DFT results

1. zb AlN with 4.17% anion substitution by P, fully relaxed Al₄₈P₂N₄₆ supercell: r2SCAN meta-GGA (remark: not checked against measurements) total energy difference with respect to the wurtzite phase 53.3 meV per formula unit
2. zb-AlN:Ca,Sn with Ca on 16.7% and Sn on 16.7% of cation sites, no applied stress, one SQS realization with cell contents Al₃₂Ca₈Sn₈N₄₈: HSE06 on r2SCAN+rVV10 geometries (remark: not checked against measurements) total energy difference with respect to the wurtzite phase 40.0 meV per formula unit
3. B3-type Zn₀.₆₇Mg₀.₃₃O:Ga with cation-site occupancies of 8.33% Ga and 4.17% compensating vacancies, no applied stress, one SQS realization with cell contents Zn₂₆Mg₁₆Ga₄O₄₈: HSE06 on r2SCAN+rVV10 geometries (remark: not checked against measurements) total energy difference with respect to the wurtzite phase 37.3 meV per formula unit
4. zb-AlN:Be,Zr with Be on 16.7% and Zr on 16.7% of cation sites, no applied stress, one SQS realization with cell contents Al₃₂Be₈Zr₈N₄₈: r2SCAN+rVV10 (remark: not checked against measurements; sensitive to the k-mesh or electronic state) total energy difference with respect to the wurtzite phase 61.8 meV per formula unit
5. zb Al₀.₆₇Sc₀.₃₃N with 8.33% anion substitution by As, no applied stress, one SQS realization with cell contents Al₃₂Sc₁₆N₄₄As₄: r2SCAN+rVV10 (remark: not checked against measurements) total energy difference with respect to the wurtzite phase 104.7 meV per formula unit
6. B3-type Zn₀.₆₇Mg₀.₃₃O:La with cation-site occupancies of 4.17% La and 2.08% compensating vacancies, no applied stress, one SQS realization with cell contents Zn₂₉Mg₁₆La₂O₄₈: DFT (PBEsol) (remark: not checked against measurements) total energy difference with respect to the wurtzite phase 36.5 meV per formula unit
7. rock salt ZnO with Hf on 4.17% of the cation sites and compensating vacancies on 4.17% of the cation sites, stress-free, one quasi-random Zn44Hf2O48 cell: HSE06 on r2SCAN+rVV10 geometries (remark: the same calculation in r2SCAN+rVV10 missed its lab check) total energy difference with respect to the wurtzite phase 172.8 meV per formula unit
8. rocksalt-structured GaN with 4.17% of its cation sites taken by Li and 8.33% by Ti, no applied stress, one SQS realization with cell contents Ga₄₂Ti₄Li₂N₄₈: DFT (PBEsol) (remark: the same calculation in r2SCAN+rVV10 missed its lab check) total energy difference with respect to the wurtzite phase 661.8 meV per formula unit
9. vacancy-compensated Ce-doped rocksalt Zn₀.₆₇Mg₀.₃₃O (Ce on 2.08% and vacancies on 2.08% of all cation sites), no applied stress, one SQS realization with cell contents Zn₃₀Mg₁₆CeO₄₈: DFT (PBEsol) (remark: the same calculation in r2SCAN+rVV10 missed its lab check) total energy difference with respect to the wurtzite phase 47.1 meV per formula unit
10. layered hexagonal (held flat) Al0.75Sc0.25N with C on 2.08% of the anion sites and O on 2.08% of the anion sites, no applied stress, one SQS realization with cell contents Al₃₆Sc₁₂CN₄₆O: DFT (PBEsol) (remark: not checked against measurements) total energy difference with respect to the wurtzite phase 77.1 meV per formula unit
11. zb-ZnO:Na,Ga with Na on 4.17% and Ga on 4.17% of cation sites, no applied stress, one SQS realization with cell contents Zn₄₄Na₂Ga₂O₄₈: r2SCAN meta-GGA (remark: not checked against measurements) total energy difference with respect to the wurtzite phase 28.2 meV per formula unit
12. layered hexagonal polymorph of Zn₀.₆₇Mg₀.₃₃O (kept unbuckled) with lithium on 8.33% of the metal sites and 4.17% of the oxygen sites vacant for charge balance, no applied stress, one SQS realization with cell contents Zn₂₈Mg₁₆Li₄O₄₆: DFT-LDA (remark: not checked against measurements) total energy difference with respect to the wurtzite phase 29.9 meV per formula unit
13. rock salt AlN with Y on 8.33% of the cation sites, stress-free, one quasi-random Al44Y4N48 cell: r2SCAN meta-GGA (remark: the same calculation in r2SCAN+rVV10 missed its lab check) total energy difference with respect to the wurtzite phase 350.8 meV per formula unit
14. zb-AlN:Li,Hf with Li on 8.33% and Hf on 16.7% of cation sites, no applied stress, one SQS realization with cell contents Al₃₆Hf₈Li₄N₄₈: HSE06 on r2SCAN+rVV10 geometries (remark: not checked against measurements) total energy difference with respect to the wurtzite phase 132.2 meV per formula unit
15. B3-type ZnO:Y with cation-site occupancies of 12.5% Y and 6.25% compensating vacancies, no applied stress, one SQS realization with cell contents Zn₃₉Y₆O₄₈: DFT-LDA (remark: not checked against measurements) total energy difference with respect to the wurtzite phase 9.2 meV per formula unit
16. layered hexagonal AlN co-doped with 8.33 cat% Sr and 8.33 cat% Hf, held flat, no applied stress, one SQS realization with cell contents Al₄₀Sr₄Hf₄N₄₈: DFT-LDA (remark: not checked against measurements) total energy difference with respect to the wurtzite phase 217.1 meV per formula unit
17. rocksalt-structured GaN with 25% of its cation sites taken by Mg and 25% by Ge, no applied stress, one SQS realization with cell contents Ga₂₄Mg₁₂Ge₁₂N₄₈: r2SCAN+rVV10 (remark: this method missed its lab check) total energy difference with respect to the wurtzite phase 556.0 meV per formula unit
18. rocksalt-structured AlN with 37.5% of its cation sites taken by Mg and 12.5% by W, no applied stress, one SQS realization with cell contents Al₂₄Mg₁₈W₆N₄₈: DFT-LDA (remark: the same calculation in r2SCAN+rVV10 missed its lab check) total energy difference with respect to the wurtzite phase -113.1 meV per formula unit
19. sulfur-substituted Zn₀.₆₇Mg₀.₃₃O in the layered hexagonal structure held planar, with 8.33% of anion sites occupied by S, no applied stress, one SQS realization with cell contents Zn₃₂Mg₁₆O₄₄S₄: HSE06 on r2SCAN+rVV10 geometries (remark: not checked against measurements) total energy difference with respect to the wurtzite phase 116.0 meV per formula unit
20. layered hexagonal (held flat) AlN with Mg on 12.5% of the cation sites and Ge on 12.5% of the cation sites, stress-free, one quasi-random Al36Mg6Ge6N48 cell: DFT-LDA (remark: not checked against measurements) total energy difference with respect to the wurtzite phase 197.9 meV per formula unit
21. layered hexagonal (held flat) Al0.67Sc0.33N with Ca on 2.08% of the cation sites and Ti on 2.08% of the cation sites, stress-free, one quasi-random Al30Sc16TiCaN48 cell: DFT (PBEsol) (remark: not checked against measurements) total energy difference with respect to the wurtzite phase 33.4 meV per formula unit
22. layered hexagonal AlN co-doped with 12.5 cat% Li and 25 cat% Hf, held flat, no applied stress, one SQS realization with cell contents Al₃₀Hf₁₂Li₆N₄₈: r2SCAN+rVV10 (remark: not checked against measurements) total energy difference with respect to the wurtzite phase 32.7 meV per formula unit
23. zinc blende GaN with Sr on 25% of the cation sites and Ti on 25% of the cation sites, stress-free, one quasi-random Ga24Sr12Ti12N48 cell: DFT-LDA (remark: not checked against measurements) total energy difference with respect to the wurtzite phase 129.2 meV per formula unit
24. rocksalt-structured GaN with 4.17% of its cation sites taken by Zn and 4.17% by Sn, no applied stress, one SQS realization with cell contents Ga₄₄Zn₂Sn₂N₄₈: r2SCAN meta-GGA (remark: the same calculation in r2SCAN+rVV10 missed its lab check) total energy difference with respect to the wurtzite phase 902.4 meV per formula unit